Calculated properties

Crystal, Case, Theory, Remark, Result
"Si0.5Ge0.5(100)-(2×1), with one F on each dimer atom", "etch step (*Ge)2(*SiF)GeF → the surface without it + GeF2(g) (GeF2 leaving, with its neighbour's F), 1.22 nm² cell", transition-state theory on HSE06-D3(BJ)//r²SCAN+rVV10, r2SCAN+rVV10 missed its lab check on barriers; for the first to leave a perfect terrace; one random arrangement of the alloy; the products lie above the transition state, log10(k/s⁻¹) for barrier crossing at 25 °C -55.0; log10(k/s⁻¹) for barrier crossing at 250 °C -25.1; log10(k/s⁻¹) for barrier crossing at 600 °C -9.1
Nb(110) with a terrace Cl coverage of 4.9 nm⁻², "etch step *NbOCl2 + *Cl → NbOCl3(g) (the Nb is an adatom, and takes Cl from the terrace), 1.23 nm² cell", transition-state theory on rev-vdW-DF2//r²SCAN+rVV10, not checked against measurements; the initial surface has a lower form; the products lie above the transition state, log10(k/s⁻¹) for barrier crossing at 25 °C 10.4; log10(k/s⁻¹) for barrier crossing at 250 °C 11.3; log10(k/s⁻¹) for barrier crossing at 600 °C 11.8
SiO2(101) surface in the α-cristobalite phase with a silanol number of 4.9 OH/nm² (single silanols), "etch step (*O)3SiBr + HF(g) + H2O(g) → (*O)2SiBrF + *OH + H2O(g) (HF breaking the Si-O back bond, with H2O as the proton's relay), 1.63 nm² cell", transition-state theory on rev-vdW-DF2//r²SCAN+rVV10, r2SCAN+rVV10 missed its lab check on barriers; the products lie above the transition state, decadic logarithm of the barrier-crossing rate constant in s⁻¹ from the adsorbed state at 25 °C -11.6; decadic logarithm of the barrier-crossing rate constant in s⁻¹ from the adsorbed state at 250 °C -1.4; decadic logarithm of the barrier-crossing rate constant in s⁻¹ from the adsorbed state at 600 °C 4.0
"unpassivated, adsorbate-free Si(001) surface, 2×1", "reaction SiF4(g) → SiF3* + F* (dissociative adsorption; the two halves go to the two atoms of one dimer) at whichever two nearby dimer atoms give the lowest path (bare Si and bare Si), 2.36 nm² cell", transition-state theory on HSE06-D3(BJ)//r²SCAN+rVV10, r2SCAN+rVV10 missed its lab check on barriers, "log k (base 10, s⁻¹) referenced to the adsorbed state, T = 800 °C 9.4; log k (base 10, s⁻¹) referenced to the adsorbed state, T = 1000 °C 9.7"
otherwise H-terminated Ge(001)-(2×1), "reaction GeH3* → GeH* + H2(g) (elimination from an adsorbed fragment; the group's H leaves with one of its own H atoms) at the two atoms of one dimer (Ge-GeH3 and Ge-H), 2.56 nm² cell", transition-state theory on HSE06-D3(BJ)//r²SCAN+rVV10, not checked against measurements; a higher saddle may lie on the way; the surface rearranged as it relaxed, log10(k/s⁻¹) at 300 °C -1.7; log10(k/s⁻¹) at 400 °C 0.5; log10(k/s⁻¹) at 500 °C 2.1
CoCl2(10-14) surface, "ligand transfer Cl* + Zn(C2H5)2 → C2H5* + ZnCl(C2H5), which hands C2H5 to a top Co atom (originally bonded to 5 Cl), 1.49 nm² cell", transition-state theory on HSE06-D3(BJ)//r²SCAN+rVV10, r2SCAN+rVV10 missed its lab check on barriers; a lower path may exist; a spin crossing wasn't calculated; the products lie above the transition state, "common logarithm of the elementary-step rate constant in s⁻¹ at 150 °C, referenced to the adsorbed state 3.7; common logarithm of the elementary-step rate constant in s⁻¹ at 250 °C, referenced to the adsorbed state 5.4; common logarithm of the elementary-step rate constant in s⁻¹ at 350 °C, referenced to the adsorbed state 6.7"
"H-precovered Si0.75Ge0.25(001)-(2×1), reaction site excepted, under −1.0% epitaxial strain to match Si", "reaction Si2H6(g) → SiH3* + SiH3* (dissociative adsorption) at the two atoms of one dimer (bare Ge and bare Ge), 2.36 nm² cell", transition-state theory on HSE06-D3(BJ)//r²SCAN+rVV10 with a ωB97M-V cluster correction, r2SCAN+rVV10 missed its lab check on barriers; one random arrangement of the alloy, "log k (base 10, s⁻¹) referenced to the adsorbed state, T = 800 °C 10.0; log k (base 10, s⁻¹) referenced to the adsorbed state, T = 1000 °C 10.2"
"otherwise clean Si(001)-2×1, with one P atom just under the site", "reaction SiH2Cl* → SiH2* + Cl* (decomposition of an adsorbed fragment; the group's Cl moves to a surface Si atom that is three or more bonds from its site, and its Si atom bonds to a surface Si atom that is two bonds from its site) at the two atoms of one dimer (Si-SiH2Cl and Si-Cl), 2.36 nm² cell", transition-state theory on r²SCAN+rVV10, "this method missed its lab check on barriers; a state with two lone dangling bonds may have a lower, spin-polarized form", log10(k/s⁻¹) at 400 °C 8.7; log10(k/s⁻¹) at 600 °C 9.5; log10(k/s⁻¹) at 800 °C 10.0; log10(k/s⁻¹) at 1000 °C 10.3
β-phase Si3N4 (0001) surface functionalized with NH2 at 6.0 groups/nm² and NH at 6.0 groups/nm², "etch step (*N)2(*NH)SiCl + HF(g) + H2O(g) → (*N)2(*NH)SiF + HCl(g) + H2O(g) (HF replacing Cl, with H2O as the proton's relay), 1.50 nm² cell", transition-state theory on r²SCAN+rVV10, this method missed its lab check on barriers, decadic logarithm of the barrier-crossing rate constant in s⁻¹ from the adsorbed state at 25 °C -14.0; decadic logarithm of the barrier-crossing rate constant in s⁻¹ from the adsorbed state at 250 °C -2.4; decadic logarithm of the barrier-crossing rate constant in s⁻¹ from the adsorbed state at 600 °C 3.8